Relaxed structures from a DFT study of the asymmetric 43.2° grain boundary (5 -8 4)/(-10 -2 1) (Σ35) in L12 Al3Li

They can include metastable forms and reference structures, such as a clean host or a free molecule. Learned potentials proposed many of the starting structures, and made any amorphous part.

A form of the boundary (234 Al and 78 Li atoms), relaxed in r2SCAN:
312
Lattice="8.9464 0 -0.0064 0 18.3346 -0.0033 3.4815 -1.1583 31.435" pbc="T T T"
Al 4.473 0 0
Al 0 9.167 0
Al 6.264 2.166 0.218
Li 1.795 11.369 0.177
Al 3.578 13.555 0.344
Al 8.046 4.344 0.427
Al 0.889 6.526 0.606
Li 5.367 15.73 0.575
Al 2.687 8.722 0.769
Al 7.164 17.903 0.78
Li 8.946 1.73 1
Al 4.471 10.936 0.954
Al 6.261 13.121 1.135
Al 1.786 3.905 1.182
Li 3.576 6.088 1.391
Al 8.066 15.298 1.366
Al 5.368 8.274 1.559
Al 0.893 17.462 1.579
Li 7.128 10.47 1.703
Al 2.678 1.305 1.772
Al 8.963 12.674 1.891
Al 4.469 3.468 1.992
Li 1.802 14.88 2.116
Al 6.268 5.653 2.185
Al 8.054 7.844 2.338
Al 3.591 17.033 2.337
Al 0.891 10.052 2.486
Li 5.365 0.871 2.561
Al 2.687 12.244 2.685
Al 7.174 3.048 2.771
Al 4.487 14.394 2.94
Li 8.939 5.228 2.962
Al 1.793 7.399 3.137
Al 6.28 16.607 3.126
Li 3.586 9.593 3.201
Al 8.057 0.428 3.363
Al 5.344 11.788 3.48
Al 0.877 2.601 3.554
Al 2.695 4.799 3.716
Li 7.185 13.952 3.667
Al 4.482 6.987 3.911
Al 8.956 16.173 3.997
Al 6.239 9.131 4.085
Al 7.968 11.294 4.139
Li 1.821 0.002 4.182
Al 3.576 2.16 4.37
Al 0.933 13.602 4.388
Li 5.383 4.356 4.516
Al 2.696 15.744 4.671
Al 7.118 6.569 4.782
Li 8.947 8.762 4.799
Al 1.771 10.917 4.93
Al 4.506 17.914 4.908
Al 6.284 1.755 5.104
Al 8.058 3.964 5.362
Li 3.544 13.109 5.403
Al 5.433 15.305 5.362
Al 0.872 6.116 5.498
Al 2.695 8.327 5.549
Al 4.432 10.438 5.672
Li 7.167 17.469 5.779
Al 8.903 1.293 5.931
Li 1.78 3.485 5.975
Li 6.162 12.682 6.106
Al 3.668 5.667 6.23
Al 8.008 14.846 6.32
Al 8.896 12.21 6.437
Al 7.131 10.053 6.572
Al 0.882 17.066 6.686
Al 2.642 0.878 6.914
Al 4.378 3.085 6.889
Al 1.711 14.523 6.913
Al 8.262 7.673 7.147
Li 5.143 8.099 7.058
Li 3.783 16.483 7.115
Al 6.257 5.391 7.172
Al 5.311 0.532 7.376
Al 6.972 2.763 7.664
Li 1.513 10.065 7.663
Al 2.09 7.104 7.847
Al 9.609 2.39 8.222
Al 4.514 11.08 8.205
Li 8.802 5.108 8.302
Al 2.534 4.365 8.441
Al 7.179 11.962 8.5
Li 6.159 14.761 8.508
Al 3.514 13.674 8.657
Al 9.812 12.836 8.804
Li 7.972 -0.05 8.92
Al 8.873 15.51 8.906
Al 4.41 6.291 9.099
Li 2.485 16.471 9.274
Al 6.99 7.099 9.368
Al 5.275 17.337 9.524
Al 9.517 8.172 9.639
Al 3.472 8.9 9.611
Li 4.469 1.822 9.749
Al 6.248 9.733 9.804
Al 1.732 0.726 9.922
Al 8.867 10.699 10.185
Al 7.279 2.451 10.306
Al 2.635 11.536 10.272
Al 5.302 12.521 10.444
Li 9.89 3.454 10.612
Al 7.937 13.434 10.675
Al 3.572 4.26 10.846
Li 6.239 4.991 10.824
Al 1.755 14.298 10.88
Al 4.409 15.116 10.89
Al 8.81 5.996 11.149
Al 7.104 16.042 11.066
Li 2.528 6.808 11.203
Al 9.725 16.91 11.326
Al 5.24 7.669 11.429
Al 3.533 17.793 11.557
Al 6.239 0.307 11.706
Li 7.906 8.587 11.746
Al 1.743 9.424 11.85
Al 8.906 1.15 12.001
Li 4.43 10.293 12.004
Al 2.659 2.012 12.193
Al 7.066 11.215 12.199
Al 5.341 2.88 12.36
Li 9.765 12.091 12.41
Al 8.01 3.773 12.617
Al 3.499 12.96 12.582
Li 6.172 13.881 12.769
Al 1.739 4.687 12.851
Al 4.43 5.535 13.043
Al 8.872 14.74 12.966
Li 2.642 15.613 13.138
Al 7.078 6.382 13.222
Al 5.317 16.473 13.324
Al 9.761 7.275 13.416
Li 7.978 17.317 13.523
Al 3.504 8.124 13.595
Al 1.731 -0.153 13.756
Al 6.169 9.013 13.788
Li 4.435 0.722 13.938
Al 8.878 9.904 13.97
Al 2.621 10.776 14.144
Al 7.12 1.579 14.156
Al 5.296 11.666 14.329
Li 9.798 2.464 14.353
Al 7.977 12.538 14.529
Al 3.546 3.324 14.552
Al 1.725 13.413 14.724
Li 6.213 4.183 14.762
Al 4.405 14.291 14.919
Al 8.884 5.079 14.969
Al 7.088 15.162 15.119
Li 2.623 5.943 15.168
Al 9.778 16.02 15.319
Al 5.311 6.834 15.361
Li 7.994 7.699 15.535
Al 3.521 16.895 15.519
Al 10.676 8.585 15.712
Al 6.203 17.753 15.715
Al 8.885 0.276 15.918
Li 4.411 9.472 15.902
Al 2.627 1.151 16.118
Al 7.094 10.337 16.076
Al 5.317 2.009 16.318
Li 9.782 11.228 16.27
Al 8 2.88 16.518
Al 3.522 12.092 16.468
Al 10.68 3.758 16.713
Li 6.192 12.987 16.675
Al 4.428 4.633 16.908
Al 8.859 13.847 16.885
Al 7.11 5.505 17.109
Li 2.607 14.707 17.084
Al 9.784 6.395 17.293
Al 5.286 15.592 17.282
Al 3.527 7.267 17.468
Li 7.971 16.449 17.499
Al 6.236 8.157 17.649
Al 10.675 17.324 17.681
Al 8.902 9.046 17.842
Li 4.428 -0.146 17.915
Al 2.645 9.895 18.021
Al 7.089 0.697 18.113
Al 5.327 10.788 18.216
Li 9.763 1.557 18.3
Al 7.976 11.636 18.394
Al 3.533 2.431 18.472
Al 10.666 12.484 18.586
Li 6.234 3.289 18.668
Al 4.395 13.397 18.821
Al 8.907 4.21 18.856
Li 2.641 5.08 19.027
Al 7.064 14.291 19.077
Al 5.339 5.956 19.238
Al 9.747 15.159 19.244
Li 7.975 6.878 19.434
Al 3.499 16.021 19.437
Al 10.663 7.746 19.587
Li 4.5 8.583 19.692
Al 6.167 16.863 19.731
Al 8.872 -0.623 19.881
Al 7.165 9.502 20.008
Al 2.681 0.261 20.111
Li 9.877 10.363 20.234
Al 3.595 11.175 20.288
Al 5.301 1.128 20.372
Al 7.996 2.055 20.548
Al 10.65 2.872 20.558
Li 6.166 12.179 20.614
Al 8.833 12.911 20.591
Al 4.468 3.736 20.763
Li 2.515 13.717 20.825
Al 7.103 4.65 20.994
Al 5.126 14.72 21.131
Al 9.771 5.635 21.166
Al 3.539 6.472 21.253
Al 10.673 16.445 21.516
Al 6.157 7.438 21.634
Li 7.936 15.348 21.688
Al 8.933 8.271 21.826
Al 2.888 8.999 21.798
Al 7.13 -0.166 21.914
Al 5.415 10.071 22.069
Li 9.92 0.7 22.164
Al 7.996 10.88 22.338
Al 3.532 1.66 22.531
Li 4.433 17.22 22.517
Al 2.593 4.335 22.634
Al 8.892 3.497 22.78
Li 6.247 2.41 22.929
Al 5.226 5.209 22.937
Al 9.871 12.806 22.996
Li 3.604 12.062 23.135
Al 7.891 6.09 23.232
Al 2.797 14.781 23.215
Al 10.316 10.067 23.59
Li 10.893 7.106 23.775
Al 5.433 14.407 23.773
Al 7.094 16.639 24.061
Li 8.622 0.688 24.322
Al 4.143 9.498 24.291
Al 6.148 11.78 24.265
Li 7.262 9.072 24.379
Al 10.694 2.648 24.524
Al 8.028 14.086 24.549
Al 9.763 16.293 24.524
Al 11.524 0.104 24.751
Al 5.274 7.118 24.865
Al 3.51 4.96 25
Al 4.397 2.325 25.117
Al 8.737 11.503 25.207
Li 6.244 4.489 25.331
Li 10.626 13.686 25.463
Al 3.503 15.878 25.506
Li 5.238 -0.298 25.659
Al 7.974 6.733 25.766
Al 9.71 8.844 25.888
Al 11.533 11.055 25.94
Li 8.861 4.061 26.034
Al 6.972 1.866 26.075
Al 4.348 13.207 26.075
Al 6.122 15.415 26.333
Al 7.899 -0.743 26.529
Al 10.634 6.254 26.508
Li 3.458 8.409 26.638
Al 5.287 10.602 26.655
Al 9.71 1.427 26.767
Li 7.023 12.815 26.922
Al 11.472 3.568 27.05
Al 8.829 15.01 27.067
Al 4.438 5.877 27.299
Li 10.585 17.169 27.255
Al 3.449 0.997 27.44
Al 6.167 8.039 27.352
Al 7.923 10.184 27.526
Al 9.71 12.372 27.722
Li 5.22 3.218 27.77
Al 11.529 14.569 27.883
Al 7.061 5.383 27.957
Al 4.348 16.742 28.074
Li 8.819 7.578 28.237
Al 6.125 0.564 28.312
Al 10.612 9.772 28.3
Al 7.918 2.777 28.498
Li 3.467 11.942 28.475
Al 5.231 14.123 28.667
Al 9.718 4.927 28.752
Li 7.041 16.3 28.877
Al 11.514 7.119 28.951
Al 8.814 0.138 29.1
Al 4.351 9.326 29.099
Li 10.603 2.291 29.321
Al 6.137 11.518 29.252
Al 7.937 13.703 29.445
Al 3.442 4.496 29.547
Li 5.277 6.7 29.735
Al 9.728 15.865 29.665
Al 11.512 -0.291 29.858
Al 7.038 8.897 29.878
Li 8.829 11.082 30.047
Al 4.34 1.873 30.071
Al 6.145 4.05 30.302
Al 10.62 13.266 30.256
Li 3.46 15.441 30.437
Al 7.934 6.234 30.483
Al 5.241 -0.732 30.657
Al 9.719 8.449 30.669
Al 11.516 10.644 30.831
Li 7.038 1.441 30.863
Al 4.36 12.827 31.011
Al 8.828 3.616 31.093
Al 6.141 15.004 31.219
Li 10.61 5.801 31.26

A form of the boundary (234 Al and 78 Li atoms), relaxed in r2SCAN:
312
Lattice="8.9464 0 -0.0021 0 18.3346 0.0034 3.5162 -1.243 31.4305" pbc="T T T"
Al 4.473 0 0
Al 0 9.167 0
Al 6.264 2.17 0.221
Li 1.79 11.363 0.169
Al 3.576 13.553 0.342
Al 8.046 4.347 0.429
Al 0.891 6.53 0.612
Li 5.371 15.73 0.568
Al 2.685 8.724 0.778
Al 7.161 17.904 0.781
Al 4.473 10.932 0.943
Li 8.946 1.732 1.001
Al 6.261 13.117 1.133
Al 1.787 3.909 1.184
Li 3.579 6.093 1.398
Al 8.061 15.301 1.359
Al 5.368 8.284 1.564
Al 0.894 17.463 1.576
Li 7.127 10.479 1.709
Al 2.678 1.303 1.774
Al 8.958 12.669 1.888
Al 4.467 3.471 1.995
Li 1.797 14.88 2.101
Al 6.27 5.662 2.19
Al 8.055 7.853 2.346
Al 3.593 17.03 2.33
Al 0.895 10.052 2.486
Li 5.366 0.873 2.557
Al 2.689 12.244 2.678
Al 7.174 3.051 2.769
Al 4.478 14.403 2.921
Li 8.939 5.233 2.961
Al 1.796 7.399 3.136
Al 6.275 16.596 3.136
Li 3.601 9.606 3.218
Al 8.048 0.426 3.362
Al 5.349 11.803 3.486
Al 0.876 2.601 3.553
Al 2.696 4.8 3.718
Li 7.187 13.965 3.659
Al 4.49 6.994 3.914
Al 8.952 16.176 3.98
Al 6.239 9.152 4.1
Li 1.814 0.004 4.176
Al 7.969 11.313 4.155
Al 3.575 2.158 4.368
Al 0.933 13.607 4.366
Li 5.387 4.358 4.514
Al 2.695 15.744 4.649
Al 7.126 6.575 4.784
Li 8.952 8.774 4.805
Al 1.795 10.913 4.925
Al 4.501 17.919 4.895
Al 6.281 1.753 5.099
Li 3.541 13.118 5.348
Al 8.057 3.965 5.356
Al 5.406 15.23 5.411
Al 0.881 6.117 5.49
Al 2.701 8.32 5.55
Al 4.445 10.48 5.73
Li 7.14 17.428 5.792
Al 8.889 1.289 5.928
Li 1.776 3.484 5.975
Al 6.207 12.676 6.077
Al 3.678 5.66 6.228
Al 8.029 14.842 6.288
Al 8.959 12.206 6.442
Al 7.154 10.046 6.585
Al 0.874 17.078 6.68
Al 2.637 0.881 6.897
Al 4.384 3.08 6.888
Al 1.699 14.531 6.889
Al 8.274 7.657 7.147
Li 5.129 8.116 7.107
Li 3.743 16.548 7.071
Al 6.269 5.383 7.166
Al 5.307 0.528 7.372
Al 6.98 2.748 7.663
Li 1.615 10.073 7.669
Al 2.11 7.082 7.848
Al 9.616 2.368 8.225
Li 8.817 5.09 8.297
Al 4.53 10.932 8.299
Al 2.54 4.348 8.443
Al 7.178 11.989 8.485
Li 3.643 13.598 8.507
Li 6.197 14.749 8.49
Al 9.87 12.853 8.801
Li 7.96 -0.066 8.919
Al 8.878 15.506 8.893
Al 4.432 6.25 9.109
Li 2.508 16.409 9.275
Al 7.01 7.065 9.368
Al 5.272 17.287 9.501
Al 9.539 8.156 9.634
Al 3.489 8.82 9.662
Li 4.492 1.785 9.759
Al 6.321 9.692 9.819
Al 1.753 0.684 9.906
Al 8.903 10.689 10.174
Al 7.301 2.422 10.305
Al 2.666 11.523 10.271
Al 5.317 12.489 10.45
Li 9.912 3.426 10.611
Al 7.961 13.415 10.664
Al 3.596 4.227 10.843
Li 6.265 4.954 10.826
Al 1.788 14.268 10.888
Al 4.435 15.075 10.904
Al 8.836 5.968 11.145
Al 7.122 16.021 11.059
Li 2.547 6.771 11.218
Al 9.747 16.876 11.323
Al 5.279 7.617 11.445
Al 3.556 17.76 11.552
Al 6.256 0.273 11.699
Li 7.942 8.562 11.748
Al 1.766 9.409 11.843
Al 8.929 1.116 11.993
Li 4.462 10.256 11.997
Al 2.679 1.976 12.185
Al 7.088 11.191 12.182
Al 5.364 2.846 12.361
Li 9.791 12.059 12.415
Al 8.036 3.741 12.614
Al 3.527 12.916 12.589
Li 6.2 13.846 12.773
Al 1.765 4.648 12.851
Al 4.455 5.499 13.042
Al 8.901 14.704 12.957
Li 2.665 15.574 13.147
Al 7.106 6.35 13.221
Al 5.334 16.433 13.304
Al 9.786 7.24 13.414
Li 7.993 17.28 13.511
Al 3.526 8.094 13.592
Al 1.752 -0.191 13.75
Al 6.195 8.981 13.783
Li 4.46 0.68 13.93
Al 8.906 9.87 13.968
Al 7.145 1.542 14.148
Al 2.648 10.736 14.151
Li 9.825 2.425 14.348
Al 5.323 11.627 14.333
Al 3.57 3.285 14.548
Al 8 12.503 14.523
Al 1.748 13.376 14.728
Li 6.237 4.148 14.757
Al 4.432 14.251 14.927
Al 8.91 5.047 14.964
Al 7.108 15.128 15.112
Li 2.652 5.909 15.162
Al 9.797 15.985 15.316
Al 5.34 6.794 15.361
Li 8.019 7.669 15.528
Al 3.547 16.856 15.51
Al 6.228 -0.619 15.716
Al 10.701 8.549 15.714
Al 8.908 0.242 15.921
Li 4.436 9.429 15.903
Al 2.658 1.112 16.115
Al 7.115 10.303 16.071
Al 5.347 1.97 16.319
Li 9.803 11.189 16.27
Al 8.023 2.846 16.505
Al 3.545 12.051 16.467
Al 10.707 3.722 16.703
Li 6.218 12.949 16.675
Al 4.455 4.594 16.908
Al 8.885 13.812 16.884
Al 7.132 5.47 17.098
Li 2.63 14.673 17.084
Al 9.807 6.361 17.281
Al 5.311 15.555 17.283
Al 3.549 7.227 17.464
Li 7.996 16.418 17.502
Al 6.261 8.117 17.648
Al 10.703 17.288 17.682
Al 8.929 9.003 17.839
Li 4.462 -0.182 17.92
Al 2.669 9.857 18.018
Al 7.121 0.664 18.128
Al 5.349 10.747 18.211
Li 9.79 1.523 18.285
Al 8 11.598 18.389
Al 3.554 2.394 18.475
Al 10.69 12.449 18.581
Li 6.255 3.251 18.658
Al 8.928 4.181 18.843
Al 4.419 13.356 18.818
Li 2.664 5.039 19.017
Al 7.091 14.252 19.07
Al 5.367 5.906 19.25
Al 9.776 15.121 19.246
Li 7.993 6.841 19.435
Al 3.526 15.982 19.439
Al 10.69 7.688 19.589
Li 4.513 8.535 19.684
Al 6.199 16.825 19.733
Al 8.899 -0.662 19.879
Al 7.176 9.481 19.986
Al 2.708 0.221 20.109
Li 9.908 10.326 20.213
Al 3.619 11.129 20.286
Al 5.333 1.076 20.372
Al 8.02 2.022 20.527
Al 10.667 2.829 20.543
Li 6.19 12.144 20.605
Al 8.859 12.87 20.588
Al 4.494 3.683 20.768
Li 2.543 13.671 20.821
Al 7.138 4.608 20.982
Al 5.154 14.675 21.127
Al 9.789 5.574 21.16
Al 3.552 6.409 21.257
Al 10.703 16.414 21.526
Al 6.134 7.405 21.612
Li 7.963 15.312 21.672
Al 8.967 8.277 21.77
Al 2.916 8.941 21.797
Al 7.183 -0.19 21.931
Al 5.445 10.032 22.064
Li 9.947 0.688 22.156
Al 8.023 10.848 22.323
Al 3.577 1.592 22.539
Li 4.495 17.164 22.513
Al 2.585 4.244 22.63
Li 6.259 2.348 22.942
Li 8.812 3.499 22.924
Al 5.277 5.108 22.946
Al 9.915 12.75 22.988
Al 7.925 6.165 23.133
Li 3.638 12.007 23.135
Al 2.839 14.73 23.206
Al 10.346 10.016 23.583
Li 10.84 7.025 23.762
Al 5.475 14.35 23.768
Al 7.148 16.569 24.059
Li 7.326 8.982 24.324
Al 4.181 9.44 24.285
Al 6.186 11.714 24.266
Li 8.712 0.549 24.36
Al 10.756 2.566 24.542
Al 8.071 14.018 24.544
Al 9.819 16.217 24.535
Al 11.581 0.02 24.752
Al 5.301 7.052 24.846
Al 3.496 4.892 24.99
Al 4.426 2.255 25.144
Al 8.777 11.438 25.204
Al 6.248 4.421 25.355
Li 10.679 13.614 25.457
Al 3.566 15.808 25.503
Li 5.315 -0.33 25.64
Al 8.01 6.618 25.702
Al 9.755 8.778 25.882
Al 11.574 10.98 25.941
Al 7.049 1.867 26.021
Li 8.914 3.979 26.084
Al 4.398 13.133 26.075
Al 6.174 15.345 26.332
Al 7.954 -0.821 26.537
Al 10.66 6.185 26.507
Li 3.503 8.323 26.626
Al 5.329 10.523 26.647
Al 9.761 1.353 26.783
Li 7.068 12.739 26.917
Al 11.523 3.49 27.066
Al 8.88 14.94 27.064
Al 4.486 5.784 27.277
Al 6.217 7.945 27.331
Li 10.642 17.093 27.256
Al 3.504 0.922 27.451
Al 7.965 10.103 27.518
Al 9.759 12.298 27.714
Li 5.268 3.133 27.773
Al 7.106 5.294 27.946
Al 11.579 14.496 27.879
Al 4.407 16.671 28.069
Li 8.854 7.491 28.214
Al 6.18 0.501 28.295
Al 10.659 9.698 28.295
Al 7.977 2.694 28.51
Li 3.516 11.865 28.47
Al 5.281 14.047 28.662
Al 9.766 4.854 28.753
Al 11.56 7.045 28.945
Li 7.089 16.224 28.874
Al 8.862 0.068 29.102
Al 4.4 9.244 29.086
Al 6.185 11.436 29.242
Li 10.658 2.218 29.331
Al 7.988 13.627 29.436
Al 3.497 4.428 29.544
Li 5.328 6.619 29.723
Al 9.777 15.795 29.657
Al 11.561 -0.365 29.855
Al 7.087 8.813 29.868
Li 8.877 11.005 30.033
Al 4.394 1.797 30.073
Al 10.669 13.188 30.247
Al 6.194 3.981 30.298
Li 3.509 15.366 30.43
Al 7.983 6.165 30.488
Al 5.295 -0.807 30.651
Al 9.77 8.373 30.654
Al 11.564 10.567 30.819
Li 7.084 1.368 30.863
Al 4.409 12.75 31.003
Al 8.879 3.544 31.089
Al 6.191 14.927 31.211
Li 10.665 5.735 31.262

A form of the boundary (234 Al and 78 Li atoms), relaxed in r2SCAN:
312
Lattice="8.9464 0 -0.0061 0 18.3346 -0.0009 3.38 -1.107 31.442" pbc="T T T"
Al 4.473 0 0
Al 0 9.167 0
Al 6.262 2.169 0.222
Li 1.792 11.368 0.172
Al 3.58 13.557 0.338
Al 8.041 4.344 0.431
Al 0.888 6.524 0.611
Li 5.371 15.734 0.569
Al 2.682 8.724 0.774
Al 7.162 17.905 0.782
Al 4.475 10.934 0.936
Li 8.942 1.73 1.005
Al 6.267 13.122 1.123
Al 1.782 3.903 1.189
Li 3.574 6.09 1.402
Al 8.065 15.303 1.361
Al 5.37 8.282 1.553
Al 0.892 17.462 1.58
Li 7.146 10.482 1.694
Al 2.677 1.302 1.777
Al 8.969 12.676 1.891
Al 4.464 3.471 1.999
Li 1.798 14.882 2.112
Al 6.266 5.658 2.192
Al 8.062 7.852 2.342
Al 3.591 17.03 2.336
Al 0.905 10.052 2.49
Li 5.363 0.871 2.566
Al 2.692 12.244 2.693
Al 7.168 3.051 2.776
Al 4.476 14.403 2.915
Li 8.934 5.231 2.968
Al 1.791 7.398 3.141
Al 6.276 16.598 3.139
Li 3.596 9.596 3.189
Al 8.046 0.426 3.372
Al 5.356 11.8 3.435
Al 0.869 2.601 3.557
Li 7.192 13.96 3.648
Al 2.69 4.803 3.722
Al 4.483 7.003 3.917
Al 6.256 9.143 4.05
Al 8.954 16.173 4.004
Al 7.968 11.31 4.148
Li 1.812 0.004 4.181
Al 3.568 2.162 4.377
Al 0.946 13.603 4.387
Li 5.374 4.368 4.528
Al 2.699 15.741 4.671
Al 7.115 6.58 4.781
Li 8.956 8.79 4.819
Al 4.49 17.922 4.911
Al 1.816 10.922 4.959
Al 6.276 1.759 5.112
Al 8.047 3.972 5.373
Li 3.557 13.108 5.426
Al 5.42 15.238 5.376
Al 0.866 6.126 5.499
Al 2.694 8.343 5.556
Al 4.49 10.444 5.619
Li 7.13 17.431 5.819
Al 8.885 1.293 5.935
Li 1.764 3.496 5.972
Al 6.2 12.66 6.028
Al 3.652 5.691 6.236
Al 7.999 14.831 6.311
Al 8.92 12.195 6.441
Al 7.093 10.035 6.598
Al 0.871 17.078 6.682
Al 2.615 0.882 6.919
Al 4.353 3.102 6.893
Al 1.696 14.532 6.913
Al 8.236 7.658 7.145
Li 3.776 16.49 7.115
Al 6.234 5.424 7.182
Li 5.069 8.157 7.15
Al 5.284 0.552 7.38
Al 6.944 2.789 7.672
Li 1.455 10.04 7.663
Al 2.065 7.122 7.853
Li 4.45 11.223 8.142
Al 9.584 2.416 8.215
Li 8.77 5.129 8.324
Al 2.504 4.385 8.442
Al 7.125 12.011 8.487
Li 6.079 14.735 8.453
Al 9.749 12.86 8.813
Al 3.406 13.792 8.767
Li 7.941 -0.015 8.94
Al 8.8 15.54 8.887
Al 4.372 6.308 9.12
Li 2.43 16.51 9.264
Al 6.944 7.149 9.375
Al 5.232 17.36 9.527
Al 9.482 8.191 9.642
Al 3.434 8.923 9.62
Li 4.425 1.846 9.755
Al 6.159 9.792 9.781
Al 1.689 0.762 9.938
Al 8.826 10.717 10.192
Al 7.228 2.481 10.317
Al 2.584 11.552 10.263
Al 5.24 12.555 10.427
Li 9.843 3.483 10.613
Al 7.879 13.476 10.675
Li 6.199 5.023 10.829
Al 3.529 4.288 10.855
Al 1.678 14.345 10.893
Al 4.364 15.178 10.939
Al 7.054 16.076 11.069
Al 8.767 6.027 11.158
Li 2.49 6.84 11.215
Al 9.673 16.942 11.33
Al 5.194 7.696 11.441
Al 3.486 17.824 11.564
Al 6.19 0.339 11.716
Li 7.844 8.62 11.73
Al 1.694 9.449 11.854
Al 8.858 1.185 12.008
Li 4.38 10.325 11.991
Al 2.611 2.045 12.205
Al 7.009 11.242 12.188
Al 5.294 2.912 12.369
Li 9.725 12.12 12.407
Al 7.963 3.804 12.624
Al 3.449 12.986 12.574
Li 6.116 13.901 12.763
Al 1.693 4.715 12.858
Al 8.811 14.769 12.967
Al 4.384 5.568 13.051
Al 7.032 6.415 13.226
Li 2.583 15.642 13.152
Al 5.269 16.501 13.33
Al 9.713 7.304 13.42
Li 7.93 17.348 13.528
Al 3.454 8.154 13.601
Al 1.682 -0.126 13.755
Al 6.119 9.043 13.785
Li 4.384 0.75 13.942
Al 8.827 9.933 13.962
Al 2.571 10.799 14.146
Al 7.07 1.61 14.162
Al 5.244 11.69 14.329
Li 9.752 2.493 14.361
Al 7.922 12.562 14.52
Al 3.498 3.357 14.56
Al 1.669 13.438 14.725
Li 6.167 4.219 14.771
Al 4.352 14.312 14.919
Al 8.837 5.111 14.976
Al 7.033 15.188 15.123
Li 2.578 5.975 15.176
Al 9.724 16.049 15.322
Al 5.266 6.86 15.371
Li 7.944 7.731 15.537
Al 3.47 16.921 15.519
Al 6.153 -0.554 15.722
Al 10.626 8.613 15.716
Al 8.835 0.305 15.925
Li 4.362 9.495 15.907
Al 2.581 1.177 16.122
Al 7.039 10.366 16.073
Al 5.272 2.038 16.322
Li 9.727 11.251 16.268
Al 7.953 2.914 16.525
Al 3.468 12.115 16.468
Al 10.636 3.788 16.719
Li 6.138 13.007 16.673
Al 4.383 4.664 16.925
Al 8.807 13.869 16.884
Al 7.062 5.536 17.115
Li 2.553 14.733 17.083
Al 9.734 6.427 17.298
Al 5.235 15.616 17.283
Al 3.478 7.293 17.482
Li 7.921 16.476 17.502
Al 6.186 8.184 17.659
Al 10.623 17.352 17.689
Al 8.851 9.072 17.843
Li 4.375 -0.122 17.916
Al 2.592 9.922 18.024
Al 7.036 0.725 18.114
Al 5.273 10.811 18.218
Li 9.722 1.584 18.292
Al 7.921 11.659 18.393
Al 3.494 2.457 18.477
Al 10.612 12.512 18.586
Li 6.189 3.325 18.682
Al 4.342 13.422 18.82
Al 8.856 4.241 18.87
Li 2.58 5.106 19.037
Al 7.011 14.314 19.075
Al 9.694 15.181 19.239
Al 5.296 5.984 19.256
Al 3.447 16.041 19.436
Li 7.925 6.901 19.453
Al 10.611 7.777 19.591
Li 4.461 8.606 19.714
Al 6.115 16.887 19.728
Al 8.819 -0.598 19.88
Al 7.112 9.53 20.004
Al 2.632 0.284 20.114
Li 9.815 10.386 20.23
Al 3.538 11.199 20.287
Al 5.251 1.15 20.375
Al 7.941 2.048 20.505
Al 10.627 2.881 20.551
Li 6.106 12.203 20.615
Al 8.776 12.938 20.59
Al 4.426 3.75 20.769
Li 2.462 13.743 20.832
Al 7.065 4.671 21.018
Al 5.077 14.745 21.127
Al 9.721 5.674 21.181
Al 3.479 6.509 21.252
Al 10.616 16.464 21.506
Al 6.147 7.434 21.664
Li 7.88 15.38 21.689
Al 8.871 8.303 21.824
Al 2.823 9.035 21.802
Al 7.073 -0.134 21.917
Al 5.361 10.077 22.069
Li 9.876 0.716 22.18
Al 7.933 10.918 22.325
Li 4.364 17.241 22.504
Al 3.505 1.686 22.557
Al 2.556 4.366 22.631
Al 8.899 3.434 22.677
Li 6.226 2.491 22.991
Al 5.18 5.215 22.957
Al 9.801 12.841 23.002
Li 3.535 12.097 23.121
Al 2.721 14.81 23.229
Li 7.855 6.003 23.302
Al 10.24 10.104 23.592
Li 10.85 7.186 23.782
Al 5.361 14.437 23.773
Al 7.021 16.675 24.064
Li 8.529 0.736 24.329
Li 7.236 9.07 24.294
Al 4.069 9.568 24.299
Al 6.071 11.802 24.262
Al 10.609 2.694 24.532
Al 9.69 16.344 24.526
Al 7.952 14.124 24.552
Al 11.434 0.149 24.762
Al 5.212 7.191 24.846
Al 3.385 5.031 25.004
Al 4.306 2.395 25.133
Al 8.653 11.535 25.209
Al 6.105 4.566 25.416
Li 10.541 13.73 25.473
Al 3.42 15.933 25.51
Li 5.175 -0.205 25.626
Al 7.815 6.782 25.826
Al 9.611 8.883 25.889
Al 11.439 11.1 25.946
Li 8.748 4.118 26.018
Al 6.885 1.988 26.068
Al 4.258 13.254 26.071
Al 6.029 15.467 26.333
Al 7.815 -0.696 26.533
Al 10.489 6.304 26.486
Li 3.349 8.436 26.625
Al 5.19 10.646 26.663
Al 9.606 1.485 26.773
Li 6.931 12.858 26.916
Al 11.359 3.623 27.057
Al 8.737 15.064 27.068
Al 4.337 5.916 27.296
Li 10.493 17.222 27.263
Al 3.351 1.053 27.44
Al 6.049 8.083 27.394
Al 7.822 10.224 27.528
Al 9.615 12.423 27.723
Li 5.113 3.266 27.796
Al 11.436 14.625 27.887
Al 6.95 5.426 28.01
Al 4.259 16.8 28.072
Al 6.029 0.628 28.305
Li 8.709 7.63 28.255
Al 10.514 9.828 28.303
Al 7.829 2.823 28.529
Li 3.371 11.995 28.476
Al 5.137 14.175 28.668
Al 9.613 4.982 28.752
Li 6.942 16.355 28.878
Al 11.4 7.174 28.955
Al 8.714 0.196 29.108
Al 4.243 9.374 29.102
Li 10.507 2.344 29.332
Al 6.039 11.568 29.252
Al 7.841 13.755 29.445
Al 3.336 4.55 29.553
Al 9.628 15.924 29.667
Li 5.159 6.745 29.751
Al 11.413 -0.236 29.864
Al 6.935 8.944 29.891
Li 8.731 11.136 30.042
Al 4.24 1.923 30.083
Al 6.038 4.104 30.321
Al 10.523 13.323 30.255
Li 3.363 15.496 30.439
Al 7.83 6.292 30.508
Al 5.143 -0.679 30.662
Al 9.623 8.502 30.67
Al 11.417 10.702 30.833
Li 6.934 1.492 30.876
Al 4.264 12.882 31.013
Al 8.725 3.669 31.106
Al 6.043 15.058 31.222
Li 10.513 5.858 31.272
